Calculated properties

Compound	Symmetry	System	Theory	Remark	Result
zinc-blende GaAs	F-43m	Au on Ga's site, net spin 2 μB at charge 0 and 1 μB at charge -1	r²SCAN	the spin is unsure; such values missed their lab check	lattice relaxation energy in charge state 0, starting from the relaxed structure of charge state -1 0.08 eV; Huang–Rhys factor on the q = 0 potential energy surface, starting from the q = -1 structure 6.9; effective phonon energy at charge 0, 0/-1 configuration coordinate 11 meV; lattice relaxation energy in charge state -1, starting from the relaxed structure of charge state 0 0.09 eV; Huang–Rhys factor on the q = -1 potential energy surface, starting from the q = 0 structure 7.2; effective phonon energy at charge -1, 0/-1 configuration coordinate 11 meV
monoclinic HfO2	P21/c	N on O's site next to a vacancy of O, on the O site with 3 Hf neighbours at a mean 2.08 Å and the O site with 3 Hf neighbours at a mean 2.08 Å, net spin 0 μB at charge +3 and 1 μB at charge +2, in a metastable form at charge +3	DD-r²SCAN	a lower electronic state was found; one charge is never the lowest (negative U); such values missed their lab check	lattice relaxation energy in charge state +3, starting from the relaxed structure of charge state +2 2.15 eV; lattice relaxation energy in charge state +2, starting from the relaxed structure of charge state +3 3.96 eV